Computed values

- the aqueous oxidation of the Si-H bond of SiH(SiH3)2-H (a cluster model of silicon) by Cl2, 3 further explicit waters, etchant at 1 mol/L, one-step oxidation: r2SCAN-D4/SMD//B3LYP-D4 (remark: this method missed its lab check) Gibbs energy of activation at 25 °C taken as the largest increase from the reactants or any preceding minimum 43.5 kJ mol⁻¹, log10 k (Eyring, per bond, k in s⁻¹, 25 °C, 1 M etchant) 5.2
- Si<sub>3</sub>N<sub>4</sub> (amorphous, 4.3 NH<sub>2</sub> + 4.3 NH per nm²), surface N atom (bonded to 2 H and Si, and to B of the adsorbate; 0.9 Å below the adsorbate-free surface's top heavy atom) beside reacted B2H6 (rearranged), coverage 0.86 per nm²: r2SCAN+rVV10 (remark: one small patch, and a learned potential made the glass; the surface is metastable, as it has a lower form; other products may be lower) bond distance R(N–H) 1.02 angstrom, bond distance R(N–Si) 1.84 angstrom, N–B(ads) bond length 1.60 angstrom
- diamond cubic Si (Fd-3m), vacancy of Si next to interstitial O, charge +1, spin 1/2, about C2v symmetry, nucleus: O with 2 Si at 1.71 Å, part of the defect, 3.23 Å from the atom with the most spin: r2SCAN on HSE06 geometries quadrupolar coupling constant χ of oxygen-17 -6.53 MHz, ∫(ρ↑ − ρ↓) dV over the atom's Voronoi cell 0.063 electrons
- a single Mo adatom at a close-packed step of Rh(100): GGA-PBEsol (remark: the same calculation in r2SCAN+rVV10 missed its lab check on barriers) E<sub>d</sub> on the upper terrace (hop mechanism) 1.337 eV, activation energy for adatom hopping along the foot of the step 1.000 eV, step-descent barrier by hopping, from the upper step edge 1.940 eV, E<sub>ES</sub> (hopping), descent saddle relative to terrace saddle 0.933 eV, step-descent barrier by exchange, from the upper step edge 0.597 eV, Ehrlich-Schwoebel (ES) barrier, exchange mechanism, as descent saddle minus terrace saddle -0.410 eV
- GaN(0001), with OH on three in four of the top Ga atoms and H2O on the rest, reaction O-H* + Hf(NMe2)4 → O-Hf(NMe2)3* + HNMe2 (first ligand exchange), 1.05 nm² cell: HSE06-D3(BJ)//r2SCAN+rVV10 (remark: not checked against measurements; the polar slab has an unscreened field) pre-reaction adsorption energy, negative when bound -1.09 eV
- alpha-quartz SiO2 (P3221), Zn on Si's site, net spin 0 μB at charge 0 and 1 μB at charge -1: DD-r2SCAN generalized coordinate change ΔQ, charge states 0/-1 11.83 amu^½ Å, maximum atomic displacement between charge states 0 and -1 1.16 angstrom
- product complex for the gas-phase silylation reaction Hf(CH<sub>3</sub>O)<sub>4</sub> + SiH<sub>4</sub> → Hf(CH<sub>3</sub>O)<sub>3</sub>(SiH<sub>3</sub>) + CH<sub>3</sub>OH, singlet: r2SCAN-D4//ωB97X-D3(BJ) (remark: not checked against measurements) ΔH(298 K) relative to separated reactants 100.7 kJ mol⁻¹
- amorphous mixed oxide of indium, gallium and zinc in the atomic proportions 2:1:1, In atom (bonded to 6 O at 2.10 to 2.38 Å), defect-free, quenched sample 7: LAK on r2SCAN geometries (remark: such values missed their lab check, which had only other elements; a learned potential made the glass) ¹¹⁵In NMR quadrupolar coupling parameter C_Q -242 MHz
- aqueous species WO<sub>2</sub>Cl(OH)<sub>2</sub>(H<sub>2</sub>O)⁻, octahedral, singlet: B3LYP-D4/C-PCM with 12 explicit outer waters average bond distance r(W–Cl) 2.843 angstrom, mean W=O distance 1.754 angstrom, mean W–O(hydroxo) distance 1.915 angstrom, mean W–O(aqua) distance 2.269 angstrom, number of solute–H···OH₂ hydrogen bonds to the outer waters 4, count of accepted hydrogen bonds from outer-sphere water 9
- silicon adatom on silicon-precovered molybdenum (110) (16.9 × 10¹⁴ preadsorbed atoms/cm²), 1.12 nm² cell: r2SCAN+rVV10//rev-vdW-DF2 (remark: the same calculation in rev-vdW-DF2 missed its lab check on clean surfaces) E<sub>f</sub> (vs. SiH<sub>4</sub>(g), H<sub>2</sub>(g)) 0.37 eV, adsorption energy penalty vs. the clean surface (positive = weaker binding) 1.56 eV
- cyclo[C(CHC)CHCHCHCHCH]* + O* → cyclo[C(CHC)CHCCHCHCH]* + OH* on Ru(10-11): RPBE//rev-vdW-DF2 (remark: close to its periodic image, so may depend on the cell's size) E<sub>TS</sub> − E<sub>IS</sub>, with the reactants adsorbed separately as the initial state 2.01 eV
- amorphous In-Zn-O with In:Zn = 1:1, O atom (bonded to 1 In and 3 Zn at 2.00 to 2.08 Å), defect-free, quenched sample 4: LAK on r2SCAN geometries (remark: such values missed their lab check; a learned potential made the glass) oxygen-17 quadrupolar coupling C_Q 3.35 MHz
- transition state of the gas-phase ligand exchange Si(CH3)3(N(CH3)2) + SiH2Cl2 → SiCl(CH3)2(N(CH3)2) + SiH2ClCH3, singlet path: ωB97X-D3(BJ) imaginary frequency magnitude 96 cm^-1, total Hirshfeld charge of the reactant 1 fragment 0.56 e
- m-ZrO<sub>2</sub>(-111) hydroxylated with 4.5 bridging OH nm⁻², tetrakis(dimethylamido)zirconium adsorbed on a full inhibitor layer of (dimethylamino)trimethylsilane (bound by SiMe3(NMe2) + H* → SiC3H9* + C2H7N; 3.0 per nm²), less one molecule per cell,, 1.33 nm² cell: transition-state theory on r2SCAN+rVV10 (remark: not checked against measurements; with estimated vibrations) Arrhenius activation energy of molecular desorption at 250 °C 1.13 eV, log10 of the desorption prefactor of the molecularly adsorbed species in s⁻¹ at 250 °C 23.2, log10 of the rate constant for non-dissociative desorption in s⁻¹ at 150 °C 9.8, log10 of the rate constant for non-dissociative desorption in s⁻¹ at 250 °C 12.3
- wurtzite ZnO with Mg on 66.7% of the cation sites, (0001) film at 0% biaxial strain, one quasi-random Mg32Zn16O48 cell, single domain: DFT-LDA (remark: not checked against measurements) stiffness tensor element c<sub>11</sub> 208 GPa, stiffness tensor element c<sub>12</sub> 119 GPa, stiffness tensor element c<sub>13</sub> 108 GPa, stiffness tensor element c<sub>33</sub> 166 GPa, stiffness tensor element c<sub>44</sub> 50 GPa
- ordered Hf<sub>0.5</sub>Zr<sub>0.5</sub>O<sub>2</sub> (Pc, No. 7), vacancy–Al defect pair (V<sub>O</sub>–Al<sub>Zr</sub>), polar orthorhombic phase, Hf and Zr in alternate (001) planes, charge +1, on the O site with 2 Zr at 2.04 to 2.16 Å and 1 Hf at 2.13 Å: r²SCAN (remark: such values missed their lab check, which had only other elements) initial-state ΔBE(Zr 3d) vs. defect-free crystal (single atom at r = 3.3 Å from defect center) 0.09 eV
- HfCl<sub>4</sub> adsorbed on the clean AlN(10-10) surface, coverage 1.08 per nm², intact: r2SCAN+rVV10 surface distortion energy 2.45 eV, adsorbate strain energy (distortion/interaction analysis) 4.90 eV, interaction energy between the deformed adsorbate and the deformed surface -12.56 eV, ΔE<sub>c</sub>,nl on adsorption (nonlocal dispersion term) -0.65 eV, ΔE<sub>ZPE</sub> on adsorption 0.04 eV, highest harmonic ν̃ of the adsorbate 351 cm^-1
- aminated monoclinic HfO2(001), with 3.8 bridging NH2 and 3.8 bridging OH per nm², reaction BuSH → SBu* + H* (by S-H scission; BuSH = butanethiol), 1.06 nm² cell, gas at 10 Pa: transition-state theory on rev-vdW-DF2//r2SCAN+rVV10 (remark: this method missed its lab check on sticking probabilities; the product can fall back, so it assumes a further step that takes 1 s; the slab has a lower form; with estimated vibrations) log10(net TOF / s⁻¹) at 150 °C, without competing reactions -7.8, log10(net TOF / s⁻¹) at 250 °C, without competing reactions -9.0, log10(net TOF / s⁻¹) at 350 °C, without competing reactions -9.8, log10(net TOF / s⁻¹) at 450 °C, without competing reactions -10.4
- one Hf atom filling a single Al vacancy 2.2 Å beneath the Al/Ir-terminated (110) facet of IrAl: RPBE on rescaled rev-vdW-DF2 geometries (remark: the same calculation in rev-vdW-DF2 missed its lab check on pure metals) Hf_Al defect formation energy with chemical potentials from solid Hf and solid Al -0.05 eV, segregation energy E<sub>seg</sub> with respect to the same type of site at a depth of 4.4 Å (negative if this site is favoured) -0.34 eV
- 4H-SiC (P6<sub>3</sub>mc, No. 186), Tc-for-Si substitution (Tc<sub>Si</sub>), on the hexagonal site of Si, net spin 1 μB at charge 0 and 0 μB at charge -1: HISS generalized coordinate change ΔQ, charge states 0/-1 0.60 amu^½ Å, maximum atomic displacement between charge states 0 and -1 0.06 angstrom
- InP, antisite P on the In sublattice (P<sub>In</sub>), charge +2: r²SCAN (remark: such values missed their lab check, which had only other elements; one k-point can split like atoms by about 0.3 eV) initial-state ΔBE(P 2p) vs. defect-free crystal (single atom at r = 0.0 Å from defect center) 3.63 eV, ΔE<sub>B</sub>(P 2p) relative to the perfect crystal (initial state, mean of 4 atoms 2.2 Å from the defect centre) 1.34 eV, ΔE<sub>B</sub>(In 3d) relative to the perfect crystal (initial state, mean of 11 atoms 4.1 Å from the defect centre) 0.64 eV
- substitutional Ni on one Si site 0.5 Å below the Si-terminated (112) surface of tetragonal WSi<sub>2</sub>: BEEF-vdW on rescaled rev-vdW-DF2 geometries (remark: the same calculation in rev-vdW-DF2 missed its lab check on pure metals) substitutional incorporation energy of Ni from its ferromagnetic elemental solid, with the displaced Si placed in solid Si -0.10 eV, segregation energy E<sub>seg</sub> with respect to the same type of site at a depth of 4.4 Å (negative if this site is favoured) -1.52 eV
- reaction Al(CH3CH(CH2)CH3)2(CH3O)* → Al(CH3CH(CH2)CH3)2* + CH3O* on Al-terminated Al3Ta(110): RPBE//rev-vdW-DF2 saddle-point energy with respect to the gaseous reactant 0.04 eV
- adsorbate-free Cu(111), C atom (bonded to H and 2 C, and to Cu of the surface; one of 4 alike) of intact adsorbed CpH, coverage 1.14 per nm²: RPBE ΔSCF on r2SCAN+rVV10 geometries (remark: its lab check passed, but had no case like this) binding energy E<sub>b</sub> of the carbon 1s level with respect to the Fermi energy after calibration to one experimental line 284.04 eV
- clean (010) face of orthorhombic NiSi (Pnma, shortest axis b), C atom (bonded to H, C and S, and to Si of the surface) of intact adsorbed thiophene, coverage 0.89 per nm²: r2SCAN ΔSCF on r2SCAN+rVV10 geometries (remark: its lab check passed, but had no case like this; the thin slab distorts; the surface is metastable, as it has a lower form) binding energy E<sub>b</sub> of the carbon 1s level with respect to the Fermi energy after calibration to one experimental line 284.85 eV
- breaking of the Sn-O bond in a cluster model of SnO<sub>2</sub>, Sn(OH)<sub>3</sub>-OSn(OH)<sub>3</sub>, on reaction with HF in the aqueous phase, 1 further explicit water, etchant at 1 mol/L, a path on which the metal first binds the new group: ωB97M-V/C-PCM//B3LYP-D4 (remark: this method missed its lab check; the metal has fewer neighbors than in many solids, so may react far more easily than its film; the metal may hold too few waters; ωB97M-V's barriers on metals are below measured ones; forms with a further bridge, which can be much lower, were left out) Gibbs energy of activation at 25 °C taken as the largest increase from the reactants or any preceding minimum 69.0 kJ mol⁻¹, log10 k (Eyring, per bond, k in s⁻¹, 25 °C, 1 M etchant) 0.7
- amorphous InGaZnO4 of low density (4.75 g/cm³), In atom (bonded to 5 O; 2.99 Å from the defect) at interstitial H (charge -1; as H on metal; nearest metals In at 1.7 Å, In at 3.0 Å, Ga at 3.2 Å, In at 3.3 Å and Zn at 3.6 Å): HSE06 on r2SCAN geometries (remark: such values missed their lab check, which had only other elements; a learned potential made the glass; usually not the lowest form at this charge) ¹¹⁵In NMR quadrupolar coupling parameter C_Q -316 MHz
- gaseous SnMe2F2⁻, doublet, anion of: difluorodimethyltin: ωB97X-D3(BJ) center-to-ligand Sn-C separation 2.164 angstrom, center-to-ligand Sn-F separation 2.088 angstrom, C–Sn–C valence angle 108 degrees, θ_C-Sn-F 94 degrees, F–Sn–F valence angle 168 degrees
- O(Hf)3 dangling-bond defect near the a-HfO<sub>2</sub>/ML-WS<sub>2</sub> interface, 1.5 Å into the amorphous HfO2 from interface 2: HSE06+D3(BJ) (remark: one site in one model) net spin magnetic moment in charge state 0 1 μ_B, shortest bond distance from the O atom, to a neighbouring Hf, charge state 0 2.245 angstrom, atomic charge of O in the intrinsic atomic orbital basis, charge state 0 -0.62 e, largest atomic Hirshfeld spin population, on O, charge state 0 0.58 μ_B
- gas-phase dissociation SnH2(NMe2) → SnH(NMe2) + H: r2SCAN-D4//ωB97X-D3(BJ) (remark: not checked against measurements) bond strength (BDE, 0 K) 1.59 eV
- the gas-phase reaction FeCl3 → FeCl2 + Cl: r2SCAN-D4//PBE0-D3(BJ) bond dissociation enthalpy at 298 K 285.4 kJ mol⁻¹
- SiH<sub>3</sub>I_ads → SiH<sub>2</sub>I_ads + H_ads step on the Ru/Si-terminated surface of CsCl-type RuSi(110): rev-vdW-DF2 (remark: it probably has a faster way to split) d<sub>TS</sub>(Si-H), breaking bond 3.25 angstrom, imaginary frequency of the transition state (magnitude, rigid slab) 483 cm^-1, Bader charge on the adsorbate in the transition state (net) -0.07 e, zero-point energy contribution to the forward activation barrier -0.06 eV